Sr2RuZnO6 in I4/m, neutral O vacancy defect (VO) (6-fold site), 40-atom simulation cell | GAM | density of states within about 0.4 eV of the Fermi energy: 0.348 states/eV per atom | near-E_F spin polarization: 56.60 % | net magnetic moment of the simulation cell (spin only): 8.585 μ_B | largest local magnetic moment (spin contribution): 1.830 μ_B
Cd2Zn4SeTe5 in P3m1, neutral Cd vacancy defect (VCd) (site 2 of 2), 36-atom simulation cell | DFT-PBEsol (remark: doubtful: the moment doesn't fit the electron count, so bands are partly filled on this k-mesh) | net magnetic moment of the simulation cell (spin only): 0.519 μ_B | largest local magnetic moment (spin contribution): 0.057 μ_B
As2OS2 in C2/m | rev-vdW-DF2 | calculated electronic band gap: 1.28 eV
Au2Cu3 in R-3m, neutral Cu vacancy, 35-atom cell | DFT-r2SCAN | density of states within about 0.4 eV of the Fermi energy: 0.280 states/eV per atom
SrGeTeO6 in P312, (11-20) surface, d_slab = 5.1 Å | DFT-HSE06 | conduction band minimum below the vacuum level: 3.20 eV
Sc5Si2Te in Fmmm, Te-site P (PTe), 1 in every 4 substituted | DFT-PBEsol | density of states within about 0.4 eV of the Fermi energy: 1.252 states/eV per atom
BaSrUNiO6 in F-43m | DFT-r2SCAN | bulk modulus B_0: 130 GPa
Mg4Au3Cu in R-3m, Au-site Ga (GaAu) (14-fold site), 1 in every 12 substituted | DFT-PBEsol | density of states within about 0.4 eV of the Fermi energy: 0.299 states/eV per atom